We ran ωB97M(2)//PBE0-D3(BJ) on the gas-phase reaction HfH4 + H2O → HfH3(OH) + H2 (remark: not checked against measurements) and found that its reaction enthalpy at 298 K is -212.8 kJ/mol. When the bound vacancy–hydrogen pair in metallic silver (Ag) (Fm-3m) (hydrogen with 5 Ag in its first coordination shell) is calculated with PBEsol on rescaled r2SCAN geometries, the interstitial H–vacancy binding energy without zero-point correction (positive = attractive) is 0.16 eV and the H–vacancy binding energy (relative to interstitial H, positive for attraction, with r2SCAN ZPE correction) is 0.15 eV. When a free-standing 0.61 nm thick (110) film of NiAl (Pm-3m) (3 atomic layers, with 8.6 N atoms/nm² adsorbed in an ordered layer on the top face, 300 K, current along [1-10]) is calculated with r²SCAN (remark: not checked against measurements; the adsorbed layer is unstable against desorbing as molecules), the ballistic conductance per unit width is 3.88 G₀/nm, the ballistic conductance per unit area is 0.495 ×10¹⁵ S/m², the area-normalized ballistic conductance relative to bulk is 0.482, the conductivity relative to bulk at the same constant relaxation time is 0.194 and the ballistic conductance relative to the clean film along the same crystal direction is 0.581. When the antiphase boundary on (110) in RuAl (Pm-3m) (with a shift of 1/2[1-11], after sliding sideways from the ideal structure, under 2% tensile biaxial strain in the plane) is calculated with r²SCAN (remark: rough), the normal displacement across the fault (positive for expansion) is 0.17 Å. When an O atom (neighbours Ga at 1.85 Å (which has 3 O), Ga at 1.89 Å (4 O), In at 2.13 Å (6 O); 3.24 Å from the defect) at an O vacancy (charge +1; the missing O was bonded to 2 Ga and 1 Zn; nearest metals Ga at 2.3 Å, Zn at 2.7 Å, Ga at 3.2 Å, Ga at 3.3 Å and Zn at 3.5 Å) in glassy InGaZnO4 is calculated with HSE06 on r2SCAN geometries (remark: a learned potential made the glass; this form is never the stable one in HSE06), the spin-up minus spin-down s-electron count in the atomic PAW sphere is 0.006 electrons and the p-projected spin density integrated over the atomic PAW sphere is 0.051 electrons. We ran PBEsol on diffusion of the Si vacancy along the (211) twin boundary in C11b MoSi2 (remark: not checked against measurements) and found that its segregation energy relative to the same defect in bulk MoSi2 (negative = favourable) is -1.28 eV. When Cl atom transfer from adsorbed SiCl4 to the Si-terminated CoSi2(111) surface, leaving SiCl3* is calculated with optB88-vdW//rev-vdW-DF2 (remark: the same calculation in rev-vdW-DF2 missed its lab check), the activation energy from the adsorbed reactant is 1.14 eV and the transition-state level on the energy profile, with the gas-phase reactant as zero is 0.63 eV. When wurtzite-structure Al0.75Sc0.25N with 16.7% of its cation sites occupied by Ga ((0001) film, biaxial strain ε = -1%, one quasi-random cation arrangement in an Al28Sc12Ga8N48 cell) is calculated with PBEsol (remark: not checked against measurements), the unit-cell dimension a is 3.200 Å and the c is 5.100 Å. When a two-atom system of uncharged Nb and Tc in free space (zero of energy at infinitely separated atoms, lowest electronic state obtained) is calculated with scalar-relativistic CCSD(T) (remark: not checked against measurements; less sure, as one determinant describes the pair poorly), the potential energy of interaction with the atoms 1.8 Å apart is -4.854 eV and the potential energy of interaction with the atoms 2 Å apart is -4.913 eV. We ran HSE06 on a substitutional technetium impurity at the silicon site in zinc-blende Si0.5Ge0.5 (F-43m) (ordered alloy, total magnetic moment 1 μB for q = 0 and 0 μB for q = -1) and found that its mass-weighted atomic displacement between the relaxed 0 and -1 charge states is 0.84 amu^½ Å and its maximum atomic displacement between charge states 0 and -1 is 0.04 Å. We ran rev-vdW-DF2 on SiH2Cl2* → SiH2Cl* + Cl* on the Si/Ti-terminated C54-TiSi2(131) surface (lattice parameters a < b < c) (remark: it probably has a faster way to split) and found that its stretched Si-Cl bond length in the TS geometry (bond breaking) is 3.73 Å, its magnitude of the TS imaginary frequency with the slab atoms held fixed is 59 1/cm, its net Bader charge of the adsorbate at the transition state is -0.93 e and its zero-point energy contribution to the forward activation barrier is 0.00 eV. We ran PBE0-D3(BJ) on gaseous Fe(chd)(CO)3 (chd: 1,3-cyclohexadiene) and found that its permanent dipole moment is 2.62 D, its HOMO level is -6.68 eV, its computed E_gap (HOMO-LUMO) is 6.10 eV, its vibrational zero-point energy is 400.9 kJ/mol, its S°_298 is 449 J/(mol K) and its harmonic wavenumber of the strongest infrared band is 2093 1/cm. We ran r2SCAN+rVV10 on a free-standing (001) film of 8 cation layers cut from β (C2/m) Ga2O3 (indexed on a 12.2 × 3.0 × 5.8 Å cell, bare) (remark: not checked against measurements) and found that its surface stress component parallel to the 3.04 Å lattice vector (positive = tensile) is 0.06 N/m, its diagonal component of the surface stress tensor perpendicular to the 3.04 Å lattice vector (tension taken as positive) is 2.03 N/m and its abs. shear surface stress (along the 3.04 Å cell axis) is 0.00 N/m. When the P21/c monoclinic phase of ZrO2 with Ba dopants at 3.12% of cation sites and charge-neutralizing O vacancies at 1.56% of sites (film constrained in plane to the (001) net of the polar phase, biaxially strained by +3%, own lowest-energy orientation, alloy modeled by one Zr31BaO63 SQS) is calculated with r2SCAN+rVV10, the ⟨Z*⟩ of Ba is 2.90 e, the ⟨Z*⟩ of Zr is 5.28 e and the ⟨Z*⟩ of O is -2.64 e. When the reaction O-H* + Hf(MeCp)2Me(OMe) → O-Hf(MeCp)2(OMe)* + CH4 (Hf(MeCp)2Me(OMe) = methoxo(methyl)bis(methylcyclopentadienyl)hafnium) on amorphous Ta2O5 surface with an OH density of 4.7 nm⁻² (A = 1.27 nm² per cell) is calculated with ωB97M-V//r2SCAN+rVV10 (remark: not checked against measurements; one patch of a glass that a learned potential made; the slab has a lower form), the reaction energy with the products still adsorbed, referenced to the separated reactants is -3.36 eV, the reaction energy to the fully separated products, referenced to the separated reactants is -3.13 eV and the product desorption energy is 0.23 eV. When a vacancy of Si in 4H-SiC (P63mc) (4H polytype, charge -2, spin 1, on the quasi-cubic site of Si, about Cs symmetry, nucleus: C with 3 Si at 1.82 Å, 3.37 Å from the atom with the most spin, mean of 2 alike) is calculated with PBEsol on HSE06 geometries (remark: not fully relaxed), the isotropic ¹³C hyperfine coupling constant is 34.6 MHz, the dipolar part of the ¹³C hyperfine interaction, (A∥ − A_iso)/2 is 19.4 MHz and the integrated spin magnetization in the atom's Voronoi volume is 0.452 electrons. We ran r2SCAN+rVV10 on the band of the bend of SiH bonded to three Si (2 modes per cell) at the reacting site before the step H* + Cl* → HCl(g) (at neighbouring atoms of two dimers in one row (Si-H and Ge-Cl)) on otherwise clean Si(001)-(2×1) surface (in-plane cell area of 2.4 nm²) (remark: not checked against measurements; this method's intensities are noisy on Si and Ge, and weak ones by twofold or more) and found that its IIR per cell (E ⊥ surface) is 0.0 km/mol. We ran HSE06 on a substitutional carbon impurity at the oxygen site in m-hafnium dioxide (charge -1, spin 1/2, on the O site with 4 Hf at a mean 2.20 Å, about C1 symmetry, nucleus: Hf with 6 O at 2.08 to 2.24 Å and 1 C at 2.20 Å, 2.2 Å from the atom with the most spin) (remark: this charge is never the stable one; the isotropic part lacks core polarization) and found that its smallest-magnitude principal value of the ¹⁷⁷Hf hyperfine tensor is -18.2 MHz, its intermediate-magnitude principal value of the ¹⁷⁷Hf hyperfine tensor is -18.8 MHz and its hafnium-177 hyperfine interaction tensor eigenvalue farthest from zero is -20.8 MHz. We ran rev-vdW-DF2//r2SCAN+rVV10 on the reaction [C5H4N]* + Ru(EtCp)(dmpd) → dmpd* + [C5H4N]Ru(EtCp)* (Ru(EtCp)(dmpd) = (2,4-dimethylpentadienyl)(ethylcyclopentadienyl)ruthenium) at a full inhibitor layer of pyridine (bound by pyridine → C5H4N* + ½ H2; 4.5 per nm²), less one molecule per cell, on clean TiN (100) facet (A = 1.78 nm² per cell) (remark: not checked against measurements; a structure isn't fully relaxed; from a constrained structure, not a true saddle; its electronic state is in doubt) and found that its activation barrier relative to the adsorbed state is 6.92 eV. When the reaction O-H* + Ta(NMe2)5 → O-Ta(NMe2)4* + HNMe2 (Ta(NMe2)5 = pentakis(dimethylamido)tantalum) on Cu2O(100) with 5.6 bridging OH/nm² (model of native copper oxide) (A = 1.43 nm² per cell) is calculated with optB88-vdW//r2SCAN+rVV10 (remark: r2SCAN+rVV10 missed its lab check on barriers), the activation barrier relative to the adsorbed state is 0.35 eV and the ETS − E(separated reactants) is -0.87 eV. When the P21/c monoclinic phase of ZrO2 with Mg dopants at 6.25% of cation sites and charge-neutralizing O vacancies at 3.12% of sites (film constrained in plane to the (111) net of the polar phase, biaxially strained by +2%, own lowest-energy orientation, alloy modeled by one Zr30Mg2O62 SQS) is calculated with PBEsol (remark: not checked against measurements), the mean strain-clamped static permittivity, electronic plus ionic is 21.9, the clamped out-of-plane static dielectric constant, long axis tilted ~55° and 2-fold axis ~55° from the film normal, the normal lying within the obtuse angle is 21.2, the mean optical dielectric constant is 5.29, the smallest principal static relative permittivity, strain-clamped is 18.6, the ε2^S (static, ε1^S ≤ ε2^S ≤ ε3^S, principal values) is 22.5 and the greatest principal value of the static relative permittivity tensor at zero strain change is 24.6. We ran HSE06 on Cu on Zr's site in monoclinic ZrO2 (P21/c) (charge +2, spin 3/2, about C1 symmetry, nucleus: Cu with 4 O at 1.80 to 1.84 Å, part of the defect, 1.84 Å from the atom with the most spin) (remark: not checked against measurements; a lower, rearranged state exists; the ground state is unsure) and found that its nuclear quadrupole coupling constant e²qQ/h of ⁶³Cu is 96.0 MHz and its EFG asymmetry parameter η is 0.20. We ran HSE06 on r2SCAN geometries on an O atom (bonded to 4 Zn; 3.02 Å from the defect) at an O vacancy (charge 0; the missing O was bonded to 1 In and 4 Zn; nearest metals Zn at 1.7 Å, Zn at 1.7 Å, In at 2.3 Å, Zn at 2.3 Å and Zn at 2.4 Å) in amorphous indium zinc oxide with an atomic In:Zn ratio of 1:5 (remark: such values missed their lab check; a learned potential made the glass; it may ionize in a larger cell) and found that its oxygen-17 quadrupolar coupling C_Q is 3.25 MHz. We ran optB88-vdW//r2SCAN+rVV10 on the reaction [C6H5S]* + Ru(tmm)(CO)3 → [C6H5S]Ru(tmm)(CO)2* + CO (Ru(tmm)(CO)3 = tricarbonyl(trimethylenemethane)ruthenium) at a full inhibitor layer of benzenethiol (bound by PhSH → C6H5S* + ½ H2; 5.4 per nm²) on bare Cu(111) surface (A = 1.48 nm² per cell) (remark: not checked against measurements; from a constrained structure, not a true saddle) and found that its ETS − E(separated reactants) is 9.23 eV and its activation barrier relative to the adsorbed state is 9.78 eV.